[r2SCAN meta-GGA] patronite vanadium tetrasulfide (010): E_surf = 0.04 J m-2
[r²SCAN+U+rVV10] MnCl₂ (manganese dichloride) (Fd-3m), (100) surface: E_surf = 0.34 J m-2
[r2SCAN meta-GGA] MgRhIn (100) (P4₂/mmc): E_surf = 1.14 J m-2
[r²SCAN+rVV10] CF4 (I-43m), (110) surface: E_surf = 0.07 J m-2
[r2SCAN meta-GGA] HfGeO₄ (hafnium germanate) (Cmmm), (110) surface: E_surf = 1.13 J m-2
[r2SCAN meta-GGA] Ba2PbTiO6 (Pmc21), (110) surface: E_surf = 1.04 J m-2
[r²SCAN+rVV10] Ag₂Bi₄WO₁₀ (201) (Pc): E_surf = 0.82 J m-2
[r2SCAN meta-GGA] SrZrO3 (Pnma), (101) surface: E_surf = 1.26 J m-2
[r2SCAN meta-GGA] β-HfMo2O8 (C2/c), (110) surface: E_surf = 0.56 J m-2
[r2SCAN meta-GGA] LaAcAl₂O₆ (102) (P4/mmm): E_surf = 1.77 J m-2
[r2SCAN meta-GGA] Na₂Pt₃Sb (10-13) (P6₃/mmc): E_surf = 0.82 J m-2
[r2SCAN meta-GGA] LuCuAl4 (I4/mmm), (101) surface: E_surf = 1.42 J m-2